Simulation summary

HfZrGeSiO8 (#82) | AM05 (remark: doubtful) | directionally averaged hole effective mass (harmonic mean) 1.481 mₑ
BaSr3Sn4O12 (#111) | PBEsol (remark: doubtful) | directionally averaged hole effective mass (harmonic mean) 2.362 mₑ
GeBi2Te4 (#166), ultrathin sheet, 2L | LDA | directionally averaged hole effective mass (harmonic mean) 0.207 mₑ
B4AlSbAs4 (Cm) | PBE | directionally averaged hole effective mass (harmonic mean) 0.244 mₑ | enthalpy of mixing ΔH_mix from the Cm end members B4AlSb5 and B4AlAs5 1.003 meV/atom
rock-salt NaH | PBEsol | directionally averaged hole effective mass (harmonic mean) 1.403 mₑ
Cu2MnSiS4 (Pmn21) | LDA (remark: doubtful) | directionally averaged hole effective mass (harmonic mean) 0.744 mₑ
Sn3PtSe8 (#12) | GLLB-SC | directionally averaged hole effective mass (harmonic mean) 0.307 mₑ
WMoS3Se (#8), ultrathin sheet, 2L | LDA | directionally averaged hole effective mass (harmonic mean) 1.179 mₑ
α-GeSe (#62), ultrathin sheet, 3L | PBE (remark: doubtful) | directionally averaged hole effective mass (harmonic mean) 0.239 mₑ
PbHfSi3O9 (#188) | LAK | directionally averaged hole effective mass (harmonic mean) 1.172 mₑ
hexagonal Y2O3 (#164) | AM05 | directionally averaged hole effective mass (harmonic mean) 0.889 mₑ
ordered CdTe0.75S0.25 (#215) | RPBE+D3 | directionally averaged hole effective mass (harmonic mean) 0.183 mₑ | enthalpy of mixing ΔH_mix from the F-43m end members CdTe and CdS 23.72 meV/atom
ScAlO3 (R-3) | LDA (remark: doubtful) | directionally averaged hole effective mass (harmonic mean) 1.924 mₑ
InGa2Al2P5 (#8) | PBE | directionally averaged hole effective mass (harmonic mean) 0.267 mₑ
LaScTaNbO8 (#82) | r2SCAN | directionally averaged hole effective mass (harmonic mean) 1.762 mₑ
NbSeSBr2 (#2) | PBE+D3(BJ) | directionally averaged hole effective mass (harmonic mean) 2.112 mₑ
ordered AlAs0.75P0.25 (#215) | PBE+D3(BJ) | directionally averaged hole effective mass (harmonic mean) 0.266 mₑ | modulus of rigidity (Hill average) 43.20 GPa | VRH Young's modulus 108.9 GPa | largest normal-mode wavenumber at the simulation cell's Brillouin-zone center 404.9 cm^-1 | enthalpy of mixing ΔH_mix from the F-43m end members AlP and AlAs 6.064 meV/atom | Poisson's ratio (Voigt–Reuss–Hill average) 0.261
tetragonal perovskite SrHfO3 | LDA (remark: doubtful) | directionally averaged hole effective mass (harmonic mean) 2.496 mₑ
CdZnGe2O6 (R3) | r2SCAN (remark: doubtful) | directionally averaged hole effective mass (harmonic mean) 2.514 mₑ
rhombohedral CrCl3 (R-3), sheet, 1 layer | rev-vdW-DF2 | directionally averaged hole effective mass (harmonic mean) 3.191 mₑ | maximum atom-resolved spin moment 2.843 Bohr magnetons
ScSbSeTe2 (#160) | rVV10 | directionally averaged hole effective mass (harmonic mean) 0.238 mₑ | modulus of rigidity (Hill average) 19.47 GPa | VRH Young's modulus 49.25 GPa | elastic constant C11 70.97 GPa | elastic constant C12 24.80 GPa
PbGe3STe3 (#6) | rev-vdW-DF2 (remark: doubtful) | directionally averaged hole effective mass (harmonic mean) 0.837 mₑ
NaLiSe (#216) | LDA | directionally averaged hole effective mass (harmonic mean) 0.664 mₑ
Y2Sc2AlIn3N8 (#3) | LDA | directionally averaged hole effective mass (harmonic mean) 0.637 mₑ
MgScGaO4 (R3m) | PBEsol | directionally averaged hole effective mass (harmonic mean) 1.460 mₑ | modulus of rigidity (Hill average) 68.57 GPa | VRH Young's modulus 181.0 GPa | elastic constant C11 265.8 GPa | elastic constant C12 136.7 GPa
orthorhombic GeS (Pnma), sheet, 4 layers | LDA (remark: doubtful) | directionally averaged hole effective mass (harmonic mean) 0.370 mₑ
MgZn2Cd3O6 (Cm) | PBE | directionally averaged hole effective mass (harmonic mean) 0.357 mₑ
LaYO2I2 (#74) | r²SCAN+rVV10 (remark: doubtful) | directionally averaged hole effective mass (harmonic mean) 0.652 mₑ
Zn3SSeTe (#8) | LDA (remark: doubtful) | directionally averaged hole effective mass (harmonic mean) 0.202 mₑ
WMoSe4 (C2/m), sheet, 2 layers | vdW-DF-C09 | directionally averaged hole effective mass (harmonic mean) 1.357 mₑ
InGa2Se2S (#8), ultrathin sheet, layer count 1 | r²SCAN+rVV10 | directionally averaged hole effective mass (harmonic mean) 2.481 mₑ
Lu6TaNbO14 (C2/m) | RPBE | directionally averaged hole effective mass (harmonic mean) 2.922 mₑ